* BaSrCuGe, (11-20) slab, thickness: approx. 9 Å, indexing: ordered cell, substitution: Ca for outermost Ba: SOGGA density of states within about 0.2 eV of the Fermi level 0.697 states/eV per atom
* tin monoarsenide, atomically thin sheet: PBEsol calculated widest gap near the Fermi level 1.276 eV, calculated gap between filled and empty levels 1.276 eV
* Ba3NiO4 (R-3c), substitutional Cs on the Ba site (Cs_Ba), 1/12 substitution: r²SCAN lattice constant a 7.878 Å, lattice constant c 16.78 Å, mean distance from the doped site to its 7 nearest neighbours 3.020 Å, change in volume per atom 1.860 %
* La2PTe (Pmmn): HSE06 density of states within about 0.4 eV of the Fermi level 0.300 states/eV per atom, shear modulus (Hill average) 37.49 GPa, Young's modulus (Hill average) 94.53 GPa, highest zone-centre vibration of the computed cell 263.6 cm⁻¹, Poisson's ratio (Hill average) 0.261, longitudinal speed of sound in a polycrystal 4.422 km/s
* Ba8La (I4/mmm), (100) surface, 6.3 Å film: r²SCAN work function 2.46 eV
* Pd9Ni2Te (P4/mmm), Pt substituting for Pd (site 2 of 4), 1 in 18: LDA (remark: doubtful: it includes the strain energy of another functional's geometry) substitution energy -0.09 eV
* ScIn3GaN5 (R3m), neutral In vacancy defect (Vac_In) (site 2 of 3), pure-element reservoirs, 30-atom supercell: mBEEF (remark: doubtful: it includes the strain energy of another functional's geometry) formation energy 5.69 eV
* Co3NiCu10 (C2): HISS net magnetic moment 0.42 μB/atom
* KAs2(110) surface (C2/m), 13.7 Å thin film: TM (remark: doubtful: it includes the strain energy of another functional's geometry) surface energy 0.56 J/m2
* LaGaGe (P3m1), Cu substituting for Ga, 1 in 8: r²SCAN substitution energy 0.11 eV
* TaCo2Al5 (I4/mmm): PBEsol density of states within about 0.4 eV of the Fermi level 0.321 states/eV per atom
* L12 TaCo3 (Pm-3m), Hf substituting for Co, 1 in 24: mBEEF density of states within about 0.4 eV of the Fermi level 0.700 states/eV per atom
* Ru3Pt2Ni(11-20) surface (P3m1), 8.1 Å thin film: PBEsol surface energy 2.91 J/m2
* CaIr2Si (I41/amd), substitutional Ge on the Si site (Ge_Si), 1/8 substitution: PBEsol density of states within about 0.4 eV of the Fermi level 0.472 states/eV per atom
* HfPtGe(10-10) surface (P-62m), 5.8 Å thin film: HISS calculated band gap 0.00 eV
* Sr2CoAuN (P4/mmm), neutral Co-on-Au antisite, 30-atom cell, from the pure elements: PBEsol formation energy 3.05 eV
* Sc5SiS4(110) surface (I4/m), 17.5 Å thin film: LDA work function 3.07 eV
* C14 TaCo2 (P63/mmc), substitutional Hf on the Co site (Hf_Co) (site 1 of 2), 1/24 substitution: HSE06 (remark: doubtful: it includes the strain energy of another functional's geometry) substitution energy -0.01 eV
* MoW2FeS4 (P-1): PBEsol volume 16.0 Å³/atom
* Ag6Al (R-3), neutral Ag-on-Al antisite (Ag_Al), supercell size: 28 atoms, chemical potential limit: Al-rich: r²SCAN formation energy 0.22 eV
* KAlTe2 (C2/c): r²SCAN formation energy -0.95 eV/atom
* Ca3Ga4Al2(010) surface (C2/m), 4.4 Å thin film: SevenNet-0 (machine-learned potential) surface energy 0.67 J/m2
* Heusler YAu2In (Fm-3m), (110) surface, 7.3 Å film: PBEsol density of states within about 0.2 eV of the Fermi level 0.468 states/eV per atom
* W2SeTe3 (P21/m): vdW-DF2 volume 28.7 Å³/atom